Calculated properties

crystal	space group	case	theory	result
Al3V2As3	R32	ferromagnetic	GGA-PBEsol	cell length a 6.843 Å; lattice parameter c 9.058 Å; density 5.528 g/cc; average nearest-neighbor distance ⟨dNN⟩ 2.543 Å
L10 PtZn	-	(001) biaxial strain, ε = +2%	GGA-PBE	near-Fermi-level density of states (DOS, window half-width ≈ 0.2 eV) 0.203 states/eV per atom; average Fermi velocity 10.99 10⁵ m/s; ⟨σ∥⟩ (tension positive) 2.840 GPa
WMoN2	P3m1	P3m1 order with 12% unlike pairs	r2SCAN meta-GGA	calculated bandgap 0.00 eV
YP2	P6/mmm	-	MACE-MPA-0 (machine-learned potential)	formation energy from the elements -0.72 eV/atom
ordered GeS0.5Se0.5	-	freestanding sheet	GGA-PBEsol	IP 4.42 eV
tetragonal CaTiO3 perovskite	-	under biaxial strain of +2% in the (001) plane, other dimensions fixed	GGA-PBE	average nearest-neighbor distance ⟨dNN⟩ 2.078 Å; d_min(Ca–first shell) 2.479 Å; longest Ca bond length in the first coordination shell 2.759 Å
Mg2ZrSnO6	P4/mmm	-	GGA-PBE	arithmetic mean of the Voigt and Reuss shear moduli 68.36 GPa; Hill-averaged Young's modulus 179.0 GPa; c11 244.8 GPa; c12 149.1 GPa; c13 79.02 GPa
HfNb5Ti4Si6	Amm2	-	GGA-PBE	formation energy from the elements -0.71 eV/atom